Simulation summary

Formula & Case & Method & Remark & Frozen-geometry removal energy E_rem of neutral F [eV] \\
\hline
monoclinic HfO2(-111), OH-terminated with 2.3 terminal and 2.3 bridging groups per nm², where F substitutes for OH at 3.1 per nm² & recoil ejection of F from the surface, fluorine at a depth of 1.11 Å from the slab's highest atom, attached through 2 F–Hf bonds, recoiling perpendicularly outward, 0 K, 1.31 nm² cell & RPBE on r2SCAN geometries & not checked against measurements & 6.88 \\